DFT results

[MEAM (force field)] MnCo3 (Pmmm), (110) surface, 4.0 Å film (remark: doubtful: the cells may differ in a second way, such as a distortion that only some of them made, so their differences needn't come from the stated change): specific surface energy = 1.9 J/m^2
[DFT-r2SCAN] Sn2GeSi (11-20) (No. 160), 6.4 Å film with H-terminated surfaces (remark: doubtful: it includes the strain energy of another functional's geometry): excess energy per unit surface area vs. the bulk and free H2 molecules = 0.151 J/m^2
[DFT-PBEsol] AlGaAs2 (Cm): CBM effective mass = 0.07 m0
[DFT-HSE06] HfSiC2 (No. 156): calculated largest energy gap near the Fermi level = 1.883 eV, calculated energy separation between the highest filled and lowest empty states = 1.883 eV
[MACE-MPA-0+D3(BJ) (machine-learned potential)] GaAl4PSb4 (No. 160): minimum optical phonon frequency ω_min at the Γ point (imaginary modes negative) = 36.01 cm⁻¹
[DFT-r2SCAN] La2Ti2O7 (Cmc21), Sc substituting for Ti (site 2 of 2), 1 in 8: ΔE_sub = 2.2 eV
[DFT-PBE] cubic perovskite SrCrO3 (Pm-3m), neutral O vacancy, 40-atom cell (remark: doubtful): D(E) averaged from about 0.4 eV below to about 0.4 eV above EF = 0.519 states/eV per atom
[DFT-PBEsol] cuprite cuprous oxide (111), 9.7-Å-thick slab: average distance from each atom to its closest neighbor = 1.829 Å, slab thickness between the outermost nuclei = 8.670 Å, shortest interatomic contact = 1.806 Å